O2 on +3%-strained Pt(111) at an oxygen coverage of 3/4 ML was studied in BEEF-vdW (Quantum ESPRESSO, free layers: 2, k points: 12, layers: 4), where its activation barrier for dissociation of O2 equals 1.41 eV, its O2 dissociative adsorption energy E_ads equals 0.69 eV and its work function Φ before O2 reaches the surface equals 6.68 eV.
Within BEEF-vdW (VASP, free layers: 2, k points: 12, layers: 4), the O2/Mo(110) system at 3/4 ML O precoverage is found to have an activation barrier for dissociation of O2 of 0.00 eV, an O2 dissociative adsorption energy E_ads of -6.09 eV and a work function Φ before O2 reaches the surface of 6.33 eV.
O2 on an initially clean ruthenium (0001) face was studied in BEEF-vdW (VASP, free layers: 3, k points: 12, layers: 6), where its activation barrier for dissociation of O2 equals 0.00 eV, its O2 dissociative adsorption energy E_ads equals -5.17 eV and its work function Φ before O2 reaches the surface equals 5.18 eV.
O2 on a monolayer of Ru on Re(0001), with oxygen at 1/4 ML was studied in the mean of r²SCAN and BEEF-vdW, where its activation barrier for dissociation of O2 equals 0.00 eV, its O2 dissociative adsorption energy E_ads equals -4.15 eV and its work function Φ before O2 reaches the surface equals 5.02 eV.
the O2/Ti(0001) system at 3/4 ML O precoverage was studied in the mean of r²SCAN and BEEF-vdW, where its activation barrier for dissociation of O2 equals 0.00 eV, its O2 dissociative adsorption energy E_ads equals -9.38 eV and its work function Φ before O2 reaches the surface equals 4.86 eV.
Within BEEF-vdW (VASP, free layers: 3, k points: 12, layers: 6), O2 on a monolayer of Rh on Pt(111), bare is found to have an activation barrier for dissociation of O2 of 0.00 eV, an O2 dissociative adsorption energy E_ads of -4.38 eV and a work function Φ before O2 reaches the surface of 5.39 eV.
Within r²SCAN (our DFT code), O2 on -2%-strained Rh(111) at an oxygen coverage of 1/2 ML is found to have an activation barrier for dissociation of O2 of 0.42 eV, an O2 dissociative adsorption energy E_ads of -1.26 eV and a work function Φ before O2 reaches the surface of 6.33 eV.
Within the mean of r²SCAN and BEEF-vdW, O2 on Os(0001), with oxygen at 1/4 ML is found to have an activation barrier for dissociation of O2 of 0.00 eV, an O2 dissociative adsorption energy E_ads of -4.02 eV and a work function Φ before O2 reaches the surface of 5.46 eV.
O2 on a monolayer of Rh on Ir(111), bare was studied in the mean of r²SCAN and BEEF-vdW, where its activation barrier for dissociation of O2 equals 0.00 eV and its O2 dissociative adsorption energy E_ads equals -3.82 eV.
Within r²SCAN (VASP, free layers: 2, k points: 12, layers: 4), O2 on an adsorbate-free platinum monolayer supported on the iridium (111) surface is found to have an activation barrier for dissociation of O2 of 0.60 eV, an O2 dissociative adsorption energy E_ads of -1.24 eV and a work function Φ before O2 reaches the surface of 5.57 eV.
Within the mean of r²SCAN and BEEF-vdW, O2 on an adsorbate-free platinum monolayer supported on the ruthenium (0001) surface is found to have an activation barrier for dissociation of O2 of 0.90 eV, an O2 dissociative adsorption energy E_ads of -0.51 eV and a work function Φ before O2 reaches the surface of 5.60 eV.
O2 on a monolayer of Pd on Pt(111), bare was studied in r²SCAN (VASP, free layers: 2, k points: 12, layers: 4), where its activation barrier for dissociation of O2 equals 0.00 eV, its O2 dissociative adsorption energy E_ads equals -2.62 eV and its work function Φ before O2 reaches the surface equals 5.12 eV.
Within BEEF-vdW (Quantum ESPRESSO, free layers: 3, k points: 12, layers: 6), O2 on an initially clean vanadium (110) face is found to have an activation barrier for dissociation of O2 of 0.00 eV, an O2 dissociative adsorption energy E_ads of -9.91 eV and a work function Φ before O2 reaches the surface of 4.89 eV.
O2 on Ru(0001) capped with one atomic layer of Pd at 1/4 ML O coverage was studied in r²SCAN (VASP), where its activation barrier for dissociation of O2 equals 0.66 eV, its O2 dissociative adsorption energy E_ads equals -0.24 eV and its work function Φ before O2 reaches the surface equals 5.95 eV.
Within BEEF-vdW (VASP), the O2/Ni(111) system at 1/2 ML O precoverage is found to have an activation barrier for dissociation of O2 of 1.27 eV, an O2 dissociative adsorption energy E_ads of -0.26 eV and a work function Φ before O2 reaches the surface of 6.82 eV.
Within BEEF-vdW (Quantum ESPRESSO, free layers: 2, k points: 12, layers: 4), O2 on an initially clean niobium (110) face is found to have an activation barrier for dissociation of O2 of 0.00 eV, an O2 dissociative adsorption energy E_ads of -9.37 eV and a work function Φ before O2 reaches the surface of 4.69 eV.
O2 on Zr(0001), with oxygen at 1/2 ML was studied in HSE06 (our DFT code), where its activation barrier for dissociation of O2 equals 0.00 eV, its O2 dissociative adsorption energy E_ads equals -11.12 eV and its work function Φ before O2 reaches the surface equals 4.05 eV.
O2 on Ir(111), with oxygen at 3/8 ML, beside the pair was studied in r²SCAN (VASP), where its activation barrier for dissociation of O2 equals 0.10 eV, its O2 dissociative adsorption energy E_ads equals -1.98 eV and its work function Φ before O2 reaches the surface equals 6.04 eV.
O2 on 1 ML Mo/W(110) with 3/8 ML coadsorbed oxygen (beside the pair) was studied in BEEF-vdW (Quantum ESPRESSO), where its activation barrier for dissociation of O2 equals 0.00 eV, its O2 dissociative adsorption energy E_ads equals -7.14 eV and its work function Φ before O2 reaches the surface equals 5.28 eV.
Within r²SCAN (VASP, free layers: 3, k points: 12, layers: 6, spin orbit: False), the O2/Re(0001) system at 1/4 ML O precoverage is found to have an activation barrier for dissociation of O2 of 0.00 eV and an O2 dissociative adsorption energy E_ads of -6.99 eV.
O2 on a monolayer of Co on Ni(111), with oxygen at 1/2 ML was studied in the mean of r²SCAN and BEEF-vdW, where its activation barrier for dissociation of O2 equals 0.15 eV, its O2 dissociative adsorption energy E_ads equals -2.03 eV and its work function Φ before O2 reaches the surface equals 6.49 eV.